According to B3LYP-D4/C-PCM, the third intermediate in the aqueous cleavage of the Si-O bond of SiF3-OSO2OH (a cluster model of SiO2 in sulfuric acid) by acid hydrolysis with H3O⁺ (3 further explicit waters, etchant at 1 mol/L, associative path; at this point: adduct) has a Si-O distance (bond to the leaving group) of 1.852 Å.

According to B3LYP-D4/C-PCM, the second transition state in the aqueous cleavage of the Si-O bond of SiH3-OSiH3 (a cluster model of hydrogen silsesquioxane) by HF with H3O⁺ (3 further explicit waters, etchant at 1 mol/L, its parts already together, associative path; at this point: H transfer) has a Si-O distance (bond to the leaving group) of 1.879 Å and a magnitude of the imaginary frequency of 430 cm-1.

According to ωB97X-D3(BJ), the transition state of the gas-phase reaction Al(CH3CH(CH3)O)(CH3)2 + Si(OH)3(Si(OH)3) → Al(Si(OH)3)(CH3)2 + Si(OH)3(OCH(CH3)2) (singlet path, step 2 of 2; second reactant: a molecular model of an oxygen vacancy, which is an Si-Si bond; surface modeled: silica) (remark: another of the model's groups binds in the highest saddle, which may lie too low) has a Si-O distance (bond that the reaction forms) of 1.69 Å and a Si-O Mayer bond order (bond that the reaction forms) of 0.92.

At the ωB97X-D3(BJ) level, the activated complex in the gas-phase reaction between Si(CH<sub>3</sub>)<sub>3</sub>(OCH<sub>3</sub>) and HOSiH<sub>2</sub>OSiH<sub>2</sub>OH yielding Si(CH<sub>3</sub>)<sub>3</sub>(OSiH<sub>2</sub>OSiH<sub>2</sub>OH) and CH<sub>3</sub>OH (singlet path; path: proton relay through the neighboring OH; second reactant: a molecular model of a pair of neighbouring silanols; surface modeled: silica) shows a Si-O distance (breaking bond) of 1.83 Å, a Si-O Mayer bond order (breaking bond) of 0.68, a H-O distance (shorter breaking bond) of 1.48 Å, a H-O Mayer bond order (shorter breaking bond) of 0.28, a H-O distance (longer breaking bond) of 1.51 Å and a H-O Mayer bond order (longer breaking bond) of 0.22.

At the B3LYP-D4/C-PCM level, the first transition state in the aqueous cleavage of the Si-O bond of Si(OH)-O at a corner of the cube Si8O12, whose other corners bear H (a cluster model of SiO2) by water (3 further explicit waters, in pure water, associative path; at this point: Si-O forms) shows a Si-O distance (bond to the leaving group) of 1.635 Å, a magnitude of the imaginary frequency of 126 cm-1, a Si-O distance (forming bond) of 2.269 Å and an angle between the forming bond and the bond to the leaving group of 80 degrees.

At the B3LYP-D4/C-PCM level, the third transition state in the aqueous cleavage of the Si-O bond of Si(OH)2-O in the ring Si(OH)2O(SiH2O) (a cluster model of strained SiO2) by acid hydrolysis with H3O⁺ (3 further explicit waters, etchant at 1 mol/L, associative path; at this point: Si-O breaks and 3 H transfers) shows a Si-O distance (bond to the leaving group) of 1.814 Å and a magnitude of the imaginary frequency of 409 cm-1.

At the B3LYP-D4/C-PCM level, the third transition state in the aqueous cleavage of the Si-O bond of Si(OPO(OH)2)(OSiH3)2-OSiH3 (a cluster model of SiO2) by HF2⁻ (3 further explicit waters, etchant at 1 mol/L, associative path; at this point: Si-O breaks) shows a Si-O distance (bond to the leaving group) of 2.205 Å and a magnitude of the imaginary frequency of 103 cm-1.

According to B3LYP-D4/C-PCM, the first transition state in the aqueous cleavage of the Si-O bond of Si(OH)2F-OSiH3 (a cluster model of SiO2) by H2SO4 (3 further explicit waters, etchant at 1 mol/L, its parts already together, associative path; at this point: Si-O forms) has a Si-O distance (bond to the leaving group) of 1.618 Å, a magnitude of the imaginary frequency of 110 cm-1, a Si-O distance (forming bond) of 2.229 Å and an angle between the forming bond and the bond to the leaving group of 82 degrees.

According to B3LYP-D4/C-PCM, the first transition state in the aqueous cleavage of the Si-O bond of Si(OH)3-OSi(OH)3 (a cluster model of SiO2) by water (3 further explicit waters, in pure water, associative path; at this point: Si-O forms and 2 H transfers) has a Si-O distance (bond to the leaving group) of 1.681 Å, a magnitude of the imaginary frequency of 598 cm-1, a Si-O distance (forming bond) of 1.790 Å and an angle between the forming bond and the bond to the leaving group of 88 degrees.

At the B3LYP-D4/C-PCM level, the second intermediate in the aqueous cleavage of the Si-O bond of SiH3-OSiH3 (a cluster model of hydrogen silsesquioxane) by acid hydrolysis with H3O⁺ (3 further explicit waters, etchant at 1 mol/L, associative path; at this point: adduct) shows a Si-O distance (bond to the leaving group) of 1.895 Å.

At the B3LYP-D4/C-PCM level, transition state 1 in the aqueous-phase Si–O scission of the SiO<sub>2</sub> model cluster Si(OSiH<sub>3</sub>)<sub>2</sub>(OH)-OSiH<sub>3</sub> by NH<sub>3</sub> (3 further explicit waters, etchant at 1 mol/L, associative path; at this point: Si-N forms) shows a Si-O distance (bond to the leaving group) of 1.633 Å, a magnitude of the imaginary frequency of 143 cm-1, a Si-N distance (forming bond) of 2.514 Å and an angle between the forming bond and the bond to the leaving group of 83 degrees.

At the B3LYP-D4/C-PCM level, the intermediate in the aqueous cleavage of the Si-O bond of Si((CH2)3NH2)(OH)2-OSiH3 (a cluster model of a low-k film or a silane's monolayer) by HF2⁻ (3 further explicit waters, etchant at 1 mol/L, associative path; at this point: adduct) shows a Si-O distance (bond to the leaving group) of 1.809 Å, a Si-F distance (new bond) of 1.767 Å and an angle between the new bond and the bond to the leaving group of 175 degrees.

At the B3LYP-D4/C-PCM level, the second intermediate in the aqueous cleavage of the Si-O bond of SiF3-OSi(NH2)3 (a cluster model of silicon oxynitride) by OH⁻ (3 further explicit waters, etchant at 1 mol/L, associative path; at this point: adduct) shows a Si-O distance (bond to the leaving group) of 1.644 Å.

According to B3LYP-D4/C-PCM, the second transition state in the aqueous cleavage of the Si-O bond of Si(OH)2F-OH by HF2⁻ (3 further explicit waters, etchant at 1 mol/L, associative path; at this point: 2 H transfers) has a Si-O distance (bond to the leaving group) of 1.714 Å and a magnitude of the imaginary frequency of 430 cm-1.

According to B3LYP-D4/C-PCM, the intermediate in the aqueous cleavage of the Si-O bond of Si(CH3)3-OSiH3 (a cluster model of a low-k organosilicate) by H2O2 (keeping its O-O bond) (3 further explicit waters, etchant at 1 mol/L, associative path; at this point: adduct) has a Si-O distance (bond to the leaving group) of 1.872 Å.

According to B3LYP-D4/C-PCM, the first saddle point on the reaction path for Si–O bond breaking by water with H<sub>3</sub>PO<sub>4</sub> assistance in the water-solvated SiO<sub>2</sub> model cluster Si(OSiH<sub>3</sub>)F<sub>2</sub>-OSiH<sub>3</sub> (3 further explicit waters, etchant at 1 mol/L, associative path; at this point: Si-O forms) has a Si-O distance (bond to the leaving group) of 1.617 Å, a magnitude of the imaginary frequency of 81 cm-1, a Si-O distance (forming bond) of 2.160 Å and an angle between the forming bond and the bond to the leaving group of 81 degrees.